First-principles data

According to r2SCAN, BaSiO3 [P63/mmc] has a volume per atom of 13 Å3/atom.